According to DFT-LDA, CsAgBr2Cl (I4/mmm) has a theoretical E_g of 0.0 eV.